Calculated properties

ZrF4 in the amorphous phase, reaction Zr* + 4 F* + 2 SiI4(g) → Zr vacancy + ZrF2I2(g) + 2 SiFI3(g) at a top Zr atom (originally bonded to 6 F), 1.39 nm^2 surface supercell / ωB97M-V//r2SCAN+rVV10 (remark: r2SCAN+rVV10 missed its lab check on which materials etch; one site of one small amorphous model) / overall reaction energy per removed atom 2.54 eV
4H-silicon carbide, substitutional Re on the Si site (Re_Si), 4H polytype, charge +1, spin 1, on the quasi-cubic site of Si, about C3v symmetry, nucleus: C with 4 Si at 1.87 to 1.90 Å, 4.75 Å from the atom with the most spin, mean of 6 alike / HSE06 / ¹³C hyperfine A-tensor eigenvalue closest to zero 1.20 MHz / ¹³C hyperfine principal value A_2 (intermediate in magnitude) 1.21 MHz / A(¹³C) principal value (largest in magnitude) 1.90 MHz / part of the ¹³C hyperfine constant a_iso due to core-electron spin polarization -0.01 MHz
an extra W atom in amorphous GeS2, charge +3, Fermi level at mid-gap, mean over cells' lowest sites / DD-PBE0 on r2SCAN geometries (remark: not checked against measurements; a learned potential made the glass; charge or spin leaves the guest in some cells; the guest binds to a flaw of the glass in some cells) / dissolution energy with respect to a free W atom -4.84 eV
beta-silicon nitride in P6_3/m, Ir at an interstitial site (Ir_i), charge 0, spin 1/2, about C1 symmetry, nucleus: N with 3 Si at 1.74 to 1.79 Å and 1 Ir at 2.43 Å, 2.43 Å from the atom with the most spin / HSE06 / smallest-magnitude principal value of the ¹⁴N hyperfine tensor 22.2 MHz / intermediate-magnitude principal value of the ¹⁴N hyperfine tensor 22.4 MHz / principal ¹⁴N hyperfine coupling constant of largest magnitude 42.2 MHz / core contribution to A_iso(¹⁴N) -6.12 MHz
substrate-free Hf0.5Zr0.5O2 film 8 cation layers thick, cut parallel to the (100) plane of the tetragonal P42/nmc crystal, indexed with a 3.6 × 3.6 × 5.2 Å unit cell, Hf and Zr alternating plane by plane, on every face 1 × (3 O substituted by 2 N) per 37 Å² cell / r2SCAN+rVV10 (remark: not checked against measurements; it may have no barrier to the lower form; only metastable) / in-plane surface stress τ in the direction of the 5.18 Å cell vector (positive in tension) -2.12 N/m / surface stress perpendicular to the 5.18 Å cell edge (tensile positive) 4.31 N/m / shear surface stress along the 5.18 Å cell edge (absolute value) 0.20 N/m
InMe3 adsorbed on zinc-blende ZnS(110), with one H2S for each top Zn, a third of them split into SH and H, non-dissociative adsorption, θ = 0.82 nm⁻² / r2SCAN+rVV10 / slab deformation energy 0.08 eV / adsorbate strain energy (distortion/interaction analysis) 0.11 eV / adsorbate-surface interaction energy E_int at the adsorbed geometry -1.05 eV / change in nonlocal dispersion energy on adsorption -0.33 eV
cubic Y2O3 in Ia-3, vacancy of Y next to interstitial H, charge -1, spin 1/2, on the Y site with 6 O at a mean 2.28 Å, about C1 symmetry, nucleus: O with 4 Y at 2.28 to 2.35 Å, 2.81 Å from the atom with the most spin / r2SCAN on HSE06 geometries (remark: this charge is never the stable one; in a test radical the isotropic part was over 25% off the all-electron value) / isotropic ¹⁷O hyperfine constant A_iso -18.1 MHz / A_dip(¹⁷O) (A∥ = A_iso + 2A_dip) -14.9 MHz
platinum dialuminide (PtAl2) in Fm-3m, unsupported 3.15-nm-thick nanosheet with (100) faces, made, 21 atomic planes, both outermost planes Al, [011] transport at 300 K, from projections onto atom-centered spheres / r²SCAN / relative contribution of atomic layer 7 from the top (aluminum) to the ballistic conductance 2.9 % / relative contribution of atomic layer 8 from the top (platinum) to the ballistic conductance 7.4 % / relative contribution of atomic layer 9 from the top (aluminum) to the ballistic conductance 2.8 % / relative contribution of atomic layer 10 from the top (platinum) to the ballistic conductance 7.3 % / relative contribution of atomic layer 11 from the top (aluminum) to the ballistic conductance 2.9 %